Computed values

Formula & Case & Method & Wavenumber of the lowest-lying optical phonon at the Brillouin zone centre (negative if imaginary) [cm-1] \\
\hline
3R-molybdenum diselenide & -3% axial strain along [11-20] at fixed cross-section & DFT-LDA & 169.5 \\